Simulation summary

gas-phase dissociative ionization e⁻ + CH2tBu → CH3C(CH)(CH3)2⁺ (rearranged) + H + 2 e⁻, parent molecule: neopentyl radical by ωB97M-V//ωB97X-D3(BJ) (remark: not checked against measurements) => thermochemical threshold energy at 0 K 9.65 eV
gas-phase dissociative electron attachment e⁻ + Si(NEt2)2 → Si(NEt2)⁻ + NEt2 by r²SCAN-D4//ωB97X-D3(BJ) (remark: not checked against measurements; a ground state's spin is unsure) => thermochemical threshold energy at 0 K 2.87 eV
the gas-phase dissociative electron attachment e⁻ + Zr(allyl)Cl3 → Zr(allyl)Cl2⁻ + Cl by r²SCAN-D4//ωB97X-D3(BJ) (remark: not checked against measurements) => thermochemical threshold energy at 0 K 3.23 eV
gas-phase dissociative electron attachment e⁻ + MoO(acac) → MoO + acac⁻, acac: acetylacetonato by r²SCAN-D4//ωB97X-D3(BJ) (remark: not checked against measurements; a ground state's spin is unsure) => thermochemical threshold energy at 0 K 2.32 eV
the gas-phase dissociative ionization e⁻ + SnFI2 → SnI2⁺ (rearranged) + F + 2 e⁻ by PBE0-D3(BJ)//ωB97X-D3(BJ) (remark: not checked against measurements) => thermochemical threshold energy at 0 K 11.73 eV
the gas-phase dissociative electron attachment e⁻ + ZnCl(OAc) → Zn(OAc) + Cl⁻ by B2GP-PLYP-D3(BJ)//ωB97X-D3(BJ) (remark: not checked against measurements) => thermochemical threshold energy at 0 K 0.86 eV
reaction CClBrI2(g) + e⁻ → CBrI2⁺(g) + Cl(g) + 2e⁻ by r²SCAN-D4//ωB97X-D3(BJ) => thermochemical threshold energy at 0 K 10.18 eV
gas-phase dissociative ionization e⁻ + In(NMe2) → In⁺ + NMe2 + 2 e⁻ by r²SCAN-D4//ωB97X-D3(BJ) (remark: not checked against measurements) => thermochemical threshold energy at 0 K 8.24 eV
the gas-phase dissociative electron attachment e⁻ + TiCl3(SMe) → TiCl3 + SMe⁻ by ωB97M-V//ωB97X-D3(BJ) (remark: not checked against measurements; unsure, as CCSD(T) disagrees) => thermochemical threshold energy at 0 K 0.63 eV
the gas-phase dissociative electron attachment e⁻ + PHCl → PH + Cl⁻ by B2GP-PLYP-D3(BJ)//ωB97X-D3(BJ) (remark: not checked against measurements) => thermochemical threshold energy at 0 K -0.27 eV
the gas-phase dissociative ionization e⁻ + MoOCl(NMe2) → MoOCl⁺ + NMe2 + 2 e⁻ by CCSD(T)//ωB97X-D3(BJ) (remark: not checked against measurements; some of this molecule's thresholds have a large triples correction; a ground state's spin is unsure) => thermochemical threshold energy at 0 K 11.75 eV
gas-phase dissociative electron attachment e⁻ + Mo(NtBu)(NH2) → Mo(NH2)⁻ + NtBu by r²SCAN-D4//ωB97X-D3(BJ) (remark: not checked against measurements) => thermochemical threshold energy at 0 K 4.17 eV
gas-phase NH3⁺ formation via e⁻ + SiCl3(NH3) → SiCl3 + NH3⁺ + 2e⁻ by B2GP-PLYP-D3(BJ)//ωB97X-D3(BJ) (remark: not checked against measurements) => thermochemical threshold energy at 0 K 10.34 eV
gas-phase dissociative ionization e⁻ + CH2FCH=CH2 → C2H3 + CH2F⁺ + 2 e⁻, parent molecule: 3-fluoropropene by r²SCAN-D4//ωB97X-D3(BJ) => thermochemical threshold energy at 0 K 13.24 eV
gas-phase electron-impact dissociative ionization PH2(NH2) + e⁻ → H⁺ + PH(NH2) + 2e⁻ by CCSD(T)//ωB97X-D3(BJ) (remark: not checked against measurements; a structure keeps a stray imaginary mode) => thermochemical threshold energy at 0 K 16.78 eV
gas-phase dissociative attachment (e + GaH3(NH3) → H + GaH2(NH3)⁻, anion made up of weakly associated fragments) by CCSD(T)//ωB97X-D3(BJ) (remark: not checked against measurements) => thermochemical threshold energy at 0 K 2.84 eV
gas-phase dissociative electron attachment e⁻ + LaH(NHMe)2 → La(NHMe)2 + H⁻ by r²SCAN-D4//ωB97X-D3(BJ) (remark: not checked against measurements) => thermochemical threshold energy at 0 K 2.15 eV
gas-phase DEA reaction IrCl(CO)3 + e⁻ → Ir(CO)3 + Cl⁻ by CCSD(T)//ωB97X-D3(BJ) (remark: not checked against measurements) => thermochemical threshold energy at 0 K 0.49 eV
the gas-phase dissociative ionization e⁻ + ZnEt(NHtBu) → Zn(NHtBu)⁺ + C2H5 + 2 e⁻ by ωB97M-V//ωB97X-D3(BJ) (remark: not checked against measurements) => thermochemical threshold energy at 0 K 10.40 eV
the gas-phase dissociative electron attachment e⁻ + ZrCpMe3 → ZrMe3⁻ + Cp by ωB97M-V//ωB97X-D3(BJ) (remark: not checked against measurements) => thermochemical threshold energy at 0 K 4.05 eV
the gas-phase dissociative electron attachment e⁻ + RuI2(CO)2 → RuI(CO)2 + I⁻ by B2GP-PLYP-D3(BJ)//ωB97X-D3(BJ) (remark: not checked against measurements) => thermochemical threshold energy at 0 K -0.65 eV
gas-phase electron-impact dissociative ionization FeH(CO) + e⁻ → H⁺ + Fe(CO) + 2e⁻ by ωB97M-V//ωB97X-D3(BJ) (remark: not checked against measurements; a ground state's spin is unsure) => thermochemical threshold energy at 0 K 16.73 eV
the gas-phase dissociative ionization e⁻ + MoO2Br2 → MoO2Br + Br⁺ + 2 e⁻ by B2GP-PLYP-D3(BJ)//ωB97X-D3(BJ) (remark: not checked against measurements) => thermochemical threshold energy at 0 K 15.49 eV
gas-phase DEA reaction HfBr3 + e⁻ → HfBr2 + Br⁻ by CCSD(T)//ωB97X-D3(BJ) (remark: not checked against measurements) => thermochemical threshold energy at 0 K 1.16 eV
gas-phase ion-pair formation e⁻ + AlMe(acac) → Al(acac)⁺ + CH3⁻ + e⁻, acac: acetylacetonato by r²SCAN-D4//ωB97X-D3(BJ) (remark: not checked against measurements) => thermochemical threshold energy at 0 K 8.68 eV
gas-phase dissociative electron attachment e⁻ + Sn(OH)(acac) → Sn(OH)⁻ + acac, acac: acetylacetonato by ωB97M-V//ωB97X-D3(BJ) (remark: not checked against measurements) => thermochemical threshold energy at 0 K 3.12 eV
the gas-phase dissociative electron attachment e⁻ + SbCl2(NHMe) → SbCl2 + NHMe⁻ by B2GP-PLYP-D3(BJ)//ωB97X-D3(BJ) (remark: not checked against measurements) => thermochemical threshold energy at 0 K 2.29 eV
gas-phase dissociative ionization e⁻ + Bi(NMe2) → Bi + NMe2⁺ + 2 e⁻ by CCSD(T)//ωB97X-D3(BJ) (remark: not checked against measurements; a ground state's spin is unsure; the ion is taken intact, though it has a lower isomer) => thermochemical threshold energy at 0 K 10.40 eV
gas-phase dissociative ionization e⁻ + Co(CO)2(NO)(NCMe) → Co(CO)2(NCMe)⁺ + NO + 2 e⁻, NCMe: acetonitrile by PBE0-D3(BJ)//ωB97X-D3(BJ) (remark: not checked against measurements) => thermochemical threshold energy at 0 K 7.60 eV
gas-phase dissociative electron attachment e⁻ + AlMe2(hfac) → AlMe2 + hfac⁻, hfac: hexafluoroacetylacetonato by B2GP-PLYP-D3(BJ)//ωB97X-D3(BJ) (remark: not checked against measurements) => thermochemical threshold energy at 0 K 1.98 eV
gas-phase DEA reaction RuOF + e⁻ → RuF + O⁻ by r²SCAN-D4//ωB97X-D3(BJ) (remark: not checked against measurements; a ground state's spin is unsure) => thermochemical threshold energy at 0 K 3.87 eV
gas-phase dissociative electron attachment e⁻ + TiCp(OH)2 → TiCp(OH) + OH⁻ by PBE0-D3(BJ)//ωB97X-D3(BJ) (remark: not checked against measurements) => thermochemical threshold energy at 0 K 3.16 eV